DFT results

According to PBEsol ΔSCF on r²SCAN geometries, a pair made of arsenic on the silicon site and hydrogen in an interstitial position in α-quartz SiO2 (charge 0, atom: Si with 4 O at 1.60 to 1.63 Å, 2.2 Å from the defect) (remark: such values missed their lab check; the frozen core may make Si's shifts 10 to 20% too large) has a Si 2p core-level shift relative to the perfect crystal of -0.49 eV.
According to HSE06 ΔSCF, a Si atom (bonded to 1 O at 1.63 Å, 1 F at 1.64 Å and 2 Si at 2.33 to 2.34 Å; bonded to the added F; 1.3 Å into the Si from the interface) at a regular Si-Si bond with added 2 F (charge 0; 1.3 Å into the Si from the interface) in a stack of nitrogen-containing SiO2 on the (001) surface of silicon (remark: atoms' shifts narrowly missed their lab check; one small model of the interface; the frozen core made Si's shifts 12% too large in test molecules) has a silicon 2p core-electron binding energy relative to its average inside the Si with the defect absent of 2.13 eV.